According to HISS, interstitial O in the Al₂O₃/Ge(001) interface region (6.3 Å into the amorphous Al2O3 from interface 2, the lower (001) face of Ge against Al2O3, bonded to 1 Al + 1 O at charge 0, Fermi level at the VBM of Ge, against O2 molecules) (remark: one site in one model; not checked against measurements) has a formation energy of the 0 charge state of 1.67 eV.

At the HSE06 level, interstitial H in the near-interface region of the SiO₂/GaN(11̄00) system (3.3 Å into the amorphous SiO2 from interface 1, bonded to 1 O at charge +1, bonded to 1 Si at charge -1, Fermi level at the VBM of GaN, against H2 molecules) (remark: one site in one model; not checked against measurements) shows a formation energy of the 0 charge state of 2.42 eV and a formation energy of the -1 charge state of 4.02 eV.